Simulation summary

| Compound | Space group | Theory | Theoretical energy band gap [eV] |
|---|---|---|---|
| Mg₂BeHgZn₂Te₃S₃ | P1 | HSE06 | 2.1 |